compound; system; method; remark; log10 of the relative uptake rate on W(110) versus Ta₂O₅ at 150 °C; log10 of the relative uptake rate on W(110) versus Ta₂O₅ at 250 °C; log10 of the relative uptake rate on W(110) versus Ta₂O₅ at 350 °C
bare W(110) versus amorphous Ta2O5 with 4.7 OH per nm²; "initial uptake of tetrakis(dimethylamido)hafnium after the inhibitor aniline (100 Pa; a layer with a one-molecule gap in each cell wherever it stays), precursor at 10 Pa"; transition-state theory on optB88-vdW//r2SCAN+rVV10 (no better than guessing on published processes); "r2SCAN+rVV10 missed its lab check on sticking probabilities; first steps on ideal surfaces, not a film's selectivity; one patch of a glass that a learned potential made; the slab has a lower form; this approach missed its lab check on selectivity; uptake on Ta2O5 is rough; uptake on W(110) may be too high"; 0.0; 4.0; 5.1